Simulation summary

BeZn₃SeTe₃ (space group R3m, No. 160); r²SCAN; reciprocal of the direction-averaged inverse hole effective mass 0.269 m_0
Cd₂ZrO₄ (space group Imma, No. 74); r²SCAN+D3(BJ); reciprocal of the direction-averaged inverse hole effective mass 1.493 m_0
Cd4Br3Cl5 (space group Pm); r²SCAN+D4 (remark: doubtful); reciprocal of the direction-averaged inverse hole effective mass 1.274 m_0
Sr₂CrO₂Cl₂ (space group I4/mmm, No. 139); GGA-PBEsol (remark: not the ground state); reciprocal of the direction-averaged inverse hole effective mass 1.960 m_0; Voigt–Reuss–Hill shear modulus 40.40 GPa; Hill Young's modulus E_H 100.8 GPa; elastic tensor component C11 176.6 GPa; elastic tensor component C12 52.74 GPa; elastic tensor component C13 33.38 GPa
AlSiTe (space group R-3m); optB88-vdW; reciprocal of the direction-averaged inverse hole effective mass 0.313 m_0
GaAl₂P₂Sb (space group I4̄m2, No. 119); DFT-LDA; reciprocal of the direction-averaged inverse hole effective mass 0.214 m_0
CdTiWO₆ (space group P312, No. 149); GGA-PBEsol; reciprocal of the direction-averaged inverse hole effective mass 0.960 m_0; Voigt–Reuss–Hill shear modulus 52.36 GPa; Hill Young's modulus E_H 138.6 GPa; elastic tensor component C11 281.4 GPa; elastic tensor component C12 146.3 GPa
Li2InAlS2Se2 (space group P1); r²SCAN+SOC; reciprocal of the direction-averaged inverse hole effective mass 0.705 m_0